Q: What does rVV10 give for tetragonal LaFe2Si2 (100) [I4/mmm, no. 139] (film thickness 8.1 Å) (remark: doubtful)?
A: The density of states within about 0.2 eV of the Fermi level is 1.417 states/eV per atom.

Q: What does GGA-PBE give for a film with its surfaces parallel to the (010) planes of ordered Ta0.5Nb0.5N (ca. 12 Å thick, in the ordered crystal's own setting, outermost N sites occupied by P)?
A: The density of states within about 0.2 eV of the Fermi level is 0.498 states/eV per atom.

Q: What does WC give for monoclinic AgAl5 [C2/m, no. 12]?
A: The density of states within about 0.2 eV of the Fermi level is 0.358 states/eV per atom.

Task: estimate the PBE+D3(BJ) result for VSnSe4 [P2/m].
Answer: density of states within about 0.2 eV of the Fermi level 0.562 states/eV per atom, spin polarisation near the Fermi level 49.18 % and largest spin moment on one atom 0.894 μB

Task: estimate the GGA-PBE result for Ti2CN [Pmmn].
Answer: density of states within about 0.2 eV of the Fermi level 0.288 states/eV per atom

Task: estimate the BLYP result for rhombohedral TiTaCN [R3m, no. 160].
Answer: density of states within about 0.2 eV of the Fermi level 0.331 states/eV per atom and mean Fermi velocity 6.734 10⁵ m/s

Q: What does GGA-PBE give for orthorhombic TiGeSi (110) [F222, no. 22] (film thickness 4.3 Å)?
A: The density of states within about 0.2 eV of the Fermi level is 0.534 states/eV per atom.

Q: What does GGA-PBE give for orthorhombic nickel diantimonide (001) [Pnnm, no. 58] (film thickness 7.8 Å)?
A: The density of states within about 0.2 eV of the Fermi level is 0.579 states/eV per atom.

Task: estimate the GGA-PBEsol result for the (100) surface of YNi2B2C [I4/mmm] (5.3 Å film).
Answer: density of states within about 0.2 eV of the Fermi level 0.504 states/eV per atom

Task: estimate the GGA-PBE result for C54 titanium disilicide (110) [Fddd, no. 70] (film thickness 8.2 Å).
Answer: density of states within about 0.2 eV of the Fermi level 0.559 states/eV per atom

Q: What does r²SCAN give for the (100) surface of CoPtSi2 [Pmn21] (10.3 Å film)?
A: The density of states within about 0.2 eV of the Fermi level is 0.340 states/eV per atom.

Task: estimate the rev-vdW-DF2 result for a 2D sheet of rhombohedral Ge2C3 [R3m, no. 160] (2-layer).
Answer: density of states within about 0.2 eV of the Fermi level 0.129 states/eV per atom

Task: estimate the GGA-PBE result for a (010) film of FeNiB2 (about 7 Å thick (on the ordered crystal's own axes), with Co for the outermost Fe).
Answer: density of states within about 0.2 eV of the Fermi level 0.534 states/eV per atom, spin polarisation near the Fermi level -8.51 % and largest spin moment on one atom 1.066 μB

Task: estimate the GGA-PBEsol result for hexagonal YSc (11-20) [P-6m2, no. 187] (film thickness 10.3 Å).
Answer: density of states within about 0.2 eV of the Fermi level 2.009 states/eV per atom

Task: estimate the GGA-PBEsol result for the (010) surface of PdNiGe2 [Pmc21] (18.0 Å film).
Answer: density of states within about 0.2 eV of the Fermi level 0.429 states/eV per atom

Task: estimate the optB88-vdW result for the (010) surface of HfTa2C3 [Immm] (9.0 Å film).
Answer: density of states within about 0.2 eV of the Fermi level 0.188 states/eV per atom

Q: What does PBE+D3(BJ) give for a 2D sheet of monoclinic ordered MoS0.25Te1.75 [Pm, no. 6] (2-layer)?
A: The density of states within about 0.2 eV of the Fermi level is 0.327 states/eV per atom.

Q: What does GGA-PBE give for AlCu [Pmmn]?
A: The density of states within about 0.2 eV of the Fermi level is 0.255 states/eV per atom and the mean Fermi velocity is 8.449 10⁵ m/s.

Q: What does LDA give for a film with its surfaces parallel to the (100) planes of indium monobismuthide (ca. 12 Å thick, outermost bismuth exchanged for phosphorus) (remark: doubtful)?
A: The density of states within about 0.2 eV of the Fermi level is 0.236 states/eV per atom.

Task: estimate the r2SCAN+rVV10 result for a 2D sheet of monoclinic TaWS2Te2 [Cm, no. 8] (2-layer).
Answer: density of states within about 0.2 eV of the Fermi level 0.554 states/eV per atom

Q: What does GGA-PBEsol give for monoclinic V2SbTeS (010) [P2_1/m, no. 11] (film thickness 11.6 Å)?
A: The density of states within about 0.2 eV of the Fermi level is 0.771 states/eV per atom.

Q: What does vdW-DF-cx give for B2 NiMn (110) [Pm-3m, no. 221] (film thickness 10.3 Å)?
A: The density of states within about 0.2 eV of the Fermi level is 0.632 states/eV per atom, the spin polarisation near the Fermi level is -26.47 % and the largest spin moment on one atom is 3.736 μB.

Q: What does GGA-PBE give for HfVN2 [Pmmn]?
A: The density of states within about 0.2 eV of the Fermi level is 0.500 states/eV per atom.

Task: estimate the revPBE result for a (111) film of Ni3Fe (about 10 Å thick, with Co for the outermost Ni).
Answer: density of states within about 0.2 eV of the Fermi level 0.907 states/eV per atom and largest spin moment on one atom 2.968 μB